DFT results

| crystal | case | method | remark | ¹⁷⁷Hf isotropic hyperfine parameter a$_{iso}$ [MHz] | axial part (A∥ − A$_{iso}$)/2 of the ¹⁷⁷Hf hyperfine tensor [MHz] |
|---|---|---|---|---|---|
| m-HfO$_2$ | $\mathrm{Os_{Hf}}$, charge -1, spin 1/2, about C1 symmetry, nucleus: Hf with 7 O at 2.03 to 2.26 Å, 3.33 Å from the atom with the most spin | r²SCAN on HSE06 geometries | hardly checked against measurements for such a metal; the isotropic part lacks core polarization | 13.5 | 0.56 |